| Crystal | Case | Method | Remark | net charge per unit area of the bottom CoSi from Bader analysis [e/nm²] | net sheet charge density of the TaN (Bader partitioning) [e/nm²] | net Bader charge per area of the upper CoSi [e/nm²] |
|---|---|---|---|---|---|---|
| B20 CoSi(001) / 7 atomic planes of Ta-terminated rock-salt TaN(111) / B20 CoSi(001) junction | written from the bottom layer up, lattice-matched with 5:12:5 surface cells, strains up to 2.7%, close-packed rows misoriented by 7° at the lower interface and 7° at the upper | r²SCAN | an idealized interface | -5.0 | 9.9 | -4.9 |